[PBEsol on rescaled r²SCAN geometries] single N atom inserted into amorphous MoN, in a single cell, at the most stable site, nearest Mo atoms at 2.08, 2.10, 2.10, 2.19, 2.26, 2.34 Å, bare DFT energy without ZPE (remark: not checked against measurements; a learned potential made the glass): solution energy at the most stable site (per atom, from N2 gas) = -0.94 eV
[RPBE on rescaled r²SCAN geometries] single Ar atom inserted into amorphous Ta36Si14N50, in one cell, at the most stable site, with nearby atoms N 2.59, N 2.64, N 2.68, N 2.70, Ta 2.85, Si 2.87, N 2.88, N 2.90, Ta 2.93, N 2.95, Si 2.97, Ta 3.12, Ta 3.16, Ta 3.41 Å away, without zero-point energy (remark: not checked against measurements; the glass itself settled at a site, which makes this unsure; a learned potential made the glass): solution energy at the most stable site (per atom, from Ar gas) = 3.45 eV